First-principles data

crystal, case, method, remark, result
near-interface O vacancy in HfSiO4/Si(001), "2.9 Å into the amorphous HfSiO4 from interface 2, the lower (001) face of Si against HfSiO4, at a site bonded to 3 Hf", HISS, one site in one model; includes a wider rearrangement of the stack; not converged with the cell's size; a lower structure may be missing; the same calculation in HSE06 missed its lab check, (+2/0) charge transition level above the Si VBM 0.63 eV
near-interfacial V_N (H added) in Si2N2O/Si(001), 0.2 Å into the Si from interface 1, TASK, one site in one model; one charge is only metastable; the passivant doesn't stay bonded at the defect; includes a wider rearrangement of the stack; its depth differs with its charge; the same calculation in HSE06 missed its lab check, (+2/+1) charge transition level above the Si VBM -0.45 eV